First-principles data

Calculations on a (100) slab of YPt2GaSi (P4/nmm, No. 129) (t_film = 6.2 Å) with PBEsol yield an E_vac − EF of 4.19 eV. With HSE06, we obtain for a (001) slab of scandium monogermanide (around 10 Å in thickness) an E_vac − EF of 2.72 eV. Calculations on a (010) slab of Pd2PtGe2 (Cmc21, No. 36) (t_film = 20.4 Å) with rev-vdW-DF2 yield an E_vac − EF of 4.75 eV. With HSE06, we obtain for a (10-11) slab of BaGa3 (≈7 Å thick, Ga → Ge substitution at the outermost Ga sites) (remark: doubtful: this k-mesh is coarse for a metal) an E_vac − EF of 3.55 eV. With r2SCAN, we obtain for a (110) slab of Hf5TaFe4 (P4/mmm, No. 123) (t_film = 8.8 Å) an E_vac − EF of 4.29 eV. Calculations on a (010) slab of RhSn4 (Ccce, No. 68) (t_film = 11.5 Å) with PBEsol yield an E_vac − EF of 4.22 eV. Calculations on a (111) slab of La6NiSn2 (Fm-3m, No. 225) (t_film = 5.9 Å) with r2SCAN yield an E_vac − EF of 2.78 eV. Calculations on a (001) slab of Pd2AsSe (P21/c, No. 14) (t_film = 11.4 Å) with PBEsol yield an E_vac − EF of 4.92 eV. Calculations on the (001) surface of V4Al5 (I4/mmm) (7.1 Å film) with r2SCAN yield an E_vac − EF of 4.42 eV. With HSE06, we obtain for a (100) slab of SrInP (Pnma, No. 62) (t_film = 11.1 Å) (remark: doubtful: this k-mesh is coarse for a metal) an E_vac − EF of 3.96 eV. Calculations on a (100) slab of SrAg5In (I-4m2, No. 119) (t_film = 7.2 Å) with HSE06 yield an E_vac − EF of 3.88 eV. With r2SCAN+SOC, we obtain for a (110) slab of Ba5Ag (P4/mmm, No. 123) (t_film = 8.8 Å) an E_vac − EF of 2.29 eV. Calculations on the (110) surface of ScPd2Pb (Fm-3m) (4.7 Å film) with PBEsol yield an E_vac − EF of 3.90 eV. Calculations on the (110) surface of MnCo4 (I4/m) (11.6 Å film) with HSE12 yield an E_vac − EF of 4.21 eV. With r2SCAN, we obtain for a (100) slab of Ta4N5 (I4/m, No. 87) (t_film = 6.8 Å) an E_vac − EF of 2.90 eV. With r2SCAN, we obtain for a (001) slab of fcc platinum (t_film = 9.8 Å) an E_vac − EF of 5.74 eV. Experimentally, Pt (Fm-3m) has a work function of 5.32 eV (Richardson plot, thermionic emission).